* the reaction SiI3CH2CHCH2* → SiI2CH2CHCH2* + I* on Ni/Si-terminated NiSi(111): harmonic transition-state theory on RPBE//rev-vdW-DF2 log10(k<sub>f</sub>/s⁻¹) at 200 °C 5.6, log10(k<sub>f</sub>/s⁻¹) at 300 °C 6.9, log10(k<sub>f</sub>/s⁻¹) at 400 °C 7.7, 300 °C reverse rate constant per site at unit coverages, log10(k/s⁻¹) -6.3, log10 of the fraction of gas-phase collisions with the surface that lead to reaction at 300 °C -10.0
* wet-etch step in which OH⁻(aq) breaks the Si-Si bond of Si(GeH<sub>3</sub>)<sub>2</sub>(OH)-SiH<sub>3</sub> (cluster model of SiGe), 1 M etchant, 3 more waters treated explicitly, associative channel: LC-ωPBE-D3(BJ)/SMD//B3LYP-D4 (remark: this method missed its lab check) largest free energy barrier at 25 °C measured from the reactants or any preceding minimum 62.3 kJ mol⁻¹, log10(k<sub>Eyring</sub>/s⁻¹) per bond at 25 °C with 1 mol/L etchant 1.9